At the r²SCAN level, InB3P2As2 (space group P3m1) shows a wavenumber of the lowest-lying optical phonon at the Brillouin zone centre (negative if imaginary) of 33.91 cm^-1.